DFT results

We ran DD-RSH-CAM on the point defect $\mathrm{Ti_{In}}$ in AlInP$_2$ (P$\bar{4}$m2) and found that its distance from the Ti atom to its nearest neighbour, P (charge +1) is 2.39 Å, its displacement of the Ti atom from the lattice site (charge +1) is 0.01 Å, its distance from the Ti atom to its nearest neighbour, P (charge 0) is 2.46 Å, its displacement of the Ti atom from the lattice site (charge 0) is 0.01 Å, its distance from the Ti atom to its nearest neighbour, P (charge -1) is 2.51 Å and its displacement of the Ti atom from the lattice site (charge -1) is 0.01 Å.